First-principles data

| Compound | Symmetry | System | Method | Remark | Result |
|---|---|---|---|---|---|
| zinc on the hafnium site near the interface of a-HfO2 on a-InGaZn4O7 | - | 1.0 Å from interface 2 in a-HfO2, coordinated by 7 O | HSE06 | one site in one model; a metastable level; includes a wider rearrangement of the stack; involves a charge at which the stack's own anions bond to each other; this method missed its lab check | (+1/0) charge transition level above the VBM of amorphous InGaZn4O7 1.36 eV; trap depth below the conduction band of amorphous InGaZn4O7, +1/0 transition 1.12 eV; (+1/0) charge transition level above the VBM of amorphous HfO2 1.35 eV; trap depth below the conduction band of amorphous HfO2, +1/0 transition 4.21 eV |
| NiSi (MnP-type), (011) twin boundary, Zn on Si site | - | one segregated atom for every 0.66 nm² of boundary | PBEsol | not checked against measurements | solute-induced change in the work of separation per solute atom in the Rice-Wang model, lowest-energy site on either fracture surface (negative = embrittling) -0.47 eV |
| isolated Ni adatom on a freestanding 2H-phase MoS2 monolayer biaxially stretched by 2% | - | - | r²SCAN+rVV10 | such values missed their lab check | transition level ε(0/+) measured from the VBM -0.13 eV; transition level ε(0/+) measured down from the CBM 1.43 eV; ε(+1/0) vs. vacuum -6.15 eV |
| gaseous IrH | - | name: iridium monohydride | G0W0@ωB97X-D3(BJ)//ωB97X-D3(BJ) | not checked against measurements | binding energy of occupied level 1 counted down from the HOMO, degenerate levels counted once 8.2 eV; binding energy of occupied level 2 counted down from the HOMO, degenerate levels counted once 8.5 eV; binding energy of occupied level 3 counted down from the HOMO, degenerate levels counted once 9.1 eV; binding energy of occupied level 4 counted down from the HOMO, degenerate levels counted once 9.3 eV; binding energy of occupied level 5 counted down from the HOMO, degenerate levels counted once 10.1 eV; binding energy of occupied level 6 counted down from the HOMO, degenerate levels counted once 12.2 eV |
| interstitial Ga near the a-Al2O3/a-InGa3Zn2O8 interface | - | depth 1.8 Å in amorphous InGa3Zn2O8 measured from interface 1, bonds to 4 O in the +3 charge state and to 3 O and 1 Zn in the +1 state | HSE06 | one site in one model; a metastable level; the glass itself may hold the carrier; includes a wider rearrangement of the stack; not converged with the cell's size; this method missed its lab check; includes rebonding | vertical defect level above the valence band edge of amorphous InGa3Zn2O8, charge state +2 to +1 3.37 eV; E_relax after vertical transition (+2 → +1) 1.13 eV; vertical defect level above the valence band edge of amorphous InGa3Zn2O8, charge state +1 to +2 0.95 eV; E_relax after vertical transition (+1 → +2) 1.29 eV; 1D configuration coordinate offset ΔQ, charge states +2/+1 4.4 amu^½ Å |
| elementary step CH3F* + * → CH3* + F* on Ir(100) | - | - | RPBE//rev-vdW-DF2 | the reactant is unbound in this method, so this means little | activation barrier relative to the adsorbed reactant 1.70 eV |
| SiH3Br* dissociation into SiH2Br* + H* on ScSi(010) (Sc/Si termination, c < a < b setting) | - | - | harmonic transition-state theory on r²SCAN+rVV10//rev-vdW-DF2 | the same calculation in rev-vdW-DF2 missed its lab check on barriers; it probably has a faster way to split; no saddle was found on the path | log10 of the reaction probability per gas-surface collision at 300 °C 0.0 |
| bare θ-TaN(0001), ending in Ta | - | ordered monolayer of the thiol C8H18S (R-SH → RS* + ½ H2, R = octyl), 4.48 molecules per nm², 1 per cell | r²SCAN+rVV10 on rev-vdW-DF2 geometries | this kind of calculation missed its lab check; such changes were mostly too negative | work-function modification Δϕ due to the coating -2.09 eV |
| a-In–Ga–Zn–O with cation ratio In:Ga:Zn = 3:2:1 | - | In atom (bonded to 6 O; 3.21 Å from the defect) at an O vacancy holding two H (charge 0; as two H on metals; the missing O was bonded to 2 In and 1 Ga; nearest metals Ga at 2.0 Å, In at 2.0 Å, In at 2.2 Å, Ga at 3.2 Å and Ga at 3.4 Å) | r2SCAN | not checked against measurements; a learned potential made the glass; with the core hole its sign may differ | ΔE_B(In 1s, initial state) with respect to the pristine-film In average -0.46 eV; ΔE_B(In 1s, initial state) with respect to the same site in the defect-free cell -0.06 eV |
| aluminium nitride | - | (B_Al + Y_Al) complex, charge -1, spin 1/2, about Cs symmetry, nucleus: N with 1 B at 1.59 Å and 3 Al at 1.91 to 1.92 Å, 1.59 Å from the atom with the most spin, mean of 2 alike | HSE06 | - | ¹⁴N HFC principal value A_ii (lowest in magnitude) 12.0 MHz; ¹⁴N HFC principal value A_ii (second largest in magnitude) 12.2 MHz; largest-magnitude principal component of the nitrogen-14 hyperfine interaction 17.8 MHz; part of the ¹⁴N hyperfine constant a_iso due to core-electron spin polarization -0.86 MHz |
| interfacial N dangling bond backed by three Ga, with H added, in Al2SiO5/GaN(0001) | - | 1.2 Å from the Al2SiO5/N-face GaN(000-1) interface (interface 2), on the GaN side | HSE06 | one site in one model; a metastable level; a lower structure may be missing; the carrier is trapped on other atoms nearby; this method missed its lab check | energy of the +1/0 transition level relative to the valence-band edge of GaN 0.81 eV |
| gas-phase ligand exchange between GeCl3CH2CH3 and Zn(C2H5)2 to form GeCl2(CH2CH3)2 and Zn(C2H5)Cl | - | - | transition-state theory with Eckart tunneling on PBE0-D3(BJ)//ωB97X-D3(BJ) | not checked against measurements | log10 of the high-pressure-limit rate constant (cm³ molecule⁻¹ s⁻¹) at 100 °C -25.7; log10 of the high-pressure-limit rate constant (cm³ molecule⁻¹ s⁻¹) at 200 °C -23.8; log10 of the high-pressure-limit rate constant (cm³ molecule⁻¹ s⁻¹) at 300 °C -22.5; log10 of the high-pressure-limit rate constant (cm³ molecule⁻¹ s⁻¹) at 400 °C -21.6 |
| uncovered (110) surface of SnO2 with the rutile structure | - | ordered monolayer of the amine C4H11N (R-NH2 → RNH2*, R = butyl) | r²SCAN+rVV10 on rev-vdW-DF2 geometries | not checked against measurements; sensitive to the slab's thickness; a small difference, which magnifies errors; at one density or more, not every molecule is bonded to the surface | reaction energy ΔE_r per molecule inserted into the monolayer (from 3.11 to 4.66 molecules/nm², negative if downhill) -0.5 eV |
| bare GaAs(110) | - | O atom (bonded to O, and to 2 Ga of the surface) of intact adsorbed O3, coverage 0.74 per nm² | r²SCAN ΔSCF on r²SCAN+rVV10 geometries | not checked against measurements; at best metastable, as a reacted form is lower; a bond of the surface opens | initial-state component of the O 1s binding-energy shift with respect to O bonded to one other O in the free O3 molecule -0.95 eV |
| SiH2I2* → SiHI2* + H* elementary reaction on Si-terminated PtSi ((011) facet, axes b < a < c) with an I precoverage of 6.3 per nm² | - | simulation cell of 1.58 nm² in the surface plane | RPBE//rev-vdW-DF2 | - | E_TS − E(gas-phase reactant) 3.55 eV |
| aqueous Al-O scission with HBr as the etching species (Al(OH)2(H2O)-OAl(OH)2(H2O) cluster for Al2O3) | - | microsolvated by 3 additional H2O, c(preassociated etchant) = 1 mol/L, direct path without an adduct | r²SCAN-D4/SMD//B3LYP-D4 | this method missed its lab check; the metal has fewer neighbors than in many solids, so may react far more easily than its film; the metal may hold too few waters; ωB97M-V's barriers on metals are below measured ones; forms with a further bridge, which can be much lower, were left out | ΔG‡(25 °C, largest rise from reactants or any earlier minimum) 62.5 kJ/mol; decadic logarithm of the Eyring–Polanyi rate per bond in s⁻¹ at 25 °C with the pre-formed etchant complex at 1 mol dm⁻³ 1.8 |
| HfF4(100) with one added HfF4 unit | - | ligand transfer F* + Sn(acac)2 → acac* + SnF(acac), which hands acac to the added Hf atom (originally bonded to 6 F), lateral cell area of 1.52 nm² | RPBE//r²SCAN+rVV10 | r2SCAN+rVV10 missed its lab check on barriers; a lower path may exist; a more strongly bound state lies off this path | E_a,overall (largest rise from any state to a later one, incl. desorption) 0.09 eV |
| α-aluminium oxide | - | (Si_Al + Zr_Al) complex, charge 0, atom: Zr with 6 O at 2.04 to 2.18 Å and 1 Si at 2.52 Å, part of the defect | HSE06 ΔSCF on r²SCAN geometries | such values missed their lab check, which had only other elements | Zr 3d core-level shift with respect to Zr_Al in the +1 charge state -2.70 eV |
| amorphous In-Zn-O with In:Zn = 1:3 | - | O atom (neighbours Zn at 1.89 Å (which has 3 O), Zn at 2.06 Å (4 O), Zn at 2.06 Å (4 O), In at 2.25 Å (5 O); 1.57 Å from the defect) at an O vacancy (charge +2; the missing O was bonded to 1 In and 3 Zn; nearest metals Zn at 2.1 Å, Zn at 2.1 Å, In at 2.5 Å, Zn at 2.8 Å and In at 3.3 Å), 1 eV line broadening, absolute energy scale set by the measured peak of ZnO | LAK with a full core hole on r²SCAN geometries | such values missed their lab check; a learned potential made the glass | X-ray absorption onset E_onset at the O K edge (0.25 Mb criterion) 531.84 eV; O K-edge XAS centroid (528–548 eV) 538.37 eV; energy position of peak 1 of 4 in the O K-edge X-ray absorption near-edge structure 533.6 eV; absorption peak position E_peak at the O K edge (peak 2 of 4) 536.1 eV; oxygen K-edge NEXAFS peak position (3rd peak out of 4) 540.5 eV; E_peak (O K-edge XAS, peak 4 of 4) 544.2 eV |
| amorphous In-Ga-Zn oxide (In:Ga:Zn = 1:4:1) | - | O atom (bonded to 1 In, 1 Ga and 1 Zn; 2.72 Å from the defect) at an O vacancy holding one H (charge +1; as H on metal; the missing O was bonded to 1 In and 2 Ga; nearest metals Ga at 2.0 Å, In at 2.1 Å, Ga at 2.2 Å, Ga at 3.1 Å and In at 3.6 Å) | r2SCAN | not checked against measurements; a learned potential made the glass; without the cell's charged background, about 0.2 eV higher per unit of positive charge; with the core hole its sign may differ | ΔE_B(O 1s, initial state) with respect to the pristine-film O average -0.14 eV; ΔE_B(O 1s, initial state) with respect to the same site in the defect-free cell 0.04 eV |
| h-BN | P63/mmc | O on N's site next to O on N's site, at the measured lattice, charge 0 | r2SCAN | such values missed their lab check, which had only other elements | B 1s E_B(defective) − E_B(pristine) in the initial-state picture for an atom 1.6 Å from the defect centre 0.33 eV; B 1s E_B(defective) − E_B(pristine) in the initial-state picture for an atom 1.7 Å from the defect centre 0.61 eV; B 1s E_B(defective) − E_B(pristine) in the initial-state picture for an atom 1.9 Å from the defect centre 0.99 eV; B 1s E_B(defective) − E_B(pristine) in the initial-state picture for an atom 2.4 Å from the defect centre 0.57 eV; boron 1s initial-state core-level shift (CLS) in binding energy with respect to the pristine crystal, for the one atom with the lower value among 2 inequivalent types 3.1 Å from the center of the defect -0.79 eV; initial-state B 1s core-level binding energy shift relative to the pristine crystal for an atom 3.1 Å from the defect center (higher value of 2 inequivalent site types at that distance) 0.64 eV |
| amorphous In-Zn-O with In:Zn = 2:1 | - | O atom (bonded to 3 In and 1 Zn at 2.08 to 2.50 Å), no defects, quench #5 | r2SCAN | such values missed their lab check; a learned potential made the glass | nuclear quadrupole coupling constant C_Q of ¹⁷O 3.54 MHz; EFG asymmetry parameter η 0.54 |
| the reaction H2* + F* → HF* + H* on Al/Rh-terminated RhAl(110) precovered with 9.9 F per nm² | - | 1.01 nm² cell | rev-vdW-DF2 | this method missed its lab check on clean surfaces' barriers; the surface itself rearranges; the layer rearranges into a lower form than its reference; the layer has a lower arrangement that the search missed; the barrier may be too high, as the path starts above the reactants' lowest state; the search may have missed a lower arrangement of the layer; may include a further rebuilding of the surface; only an estimate, as no saddle converged | activation energy of the reverse reaction from the separately adsorbed products 0.85 eV |
| the gas-phase dissociative ionization e⁻ + Pt(MeCp)Me2(NH2) → PtMe2(NH2) + MeCp⁺ + 2 e⁻ | - | - | r²SCAN-D4//ωB97X-D3(BJ) | not checked against measurements; a ground state's spin is unsure | 0 K thermochemical threshold energy 10.19 eV |